DFT results

1. Sr5CaO6 (C2/m), (010) slab, film 5.4 angstroms in thickness: vdW-DF3-opt2 CBM depth below vacuum 2.26 eV
2. MnFe2Ga (Immm): r2SCAN near-Fermi-level density of states (DOS, window half-width ≈ 0.2 eV) 0.639 states/eV per atom, average Fermi velocity 3.555 10⁵ m/s, near-EF spin polarization -45.86 %, maximum local spin moment 3.384 Bohr magnetons
3. InAl5P4Sb2 (P3m1), Se substituting for Sb (next to 1 Al and 3 In), 1 in 6: HSE06 (remark: doubtful: it includes the strain energy of another functional's geometry) substitution energy E_sub -0.81 eV
4. Ru5Ir6Co (Immm): r2SCAN calculated electronic band gap 0.00 eV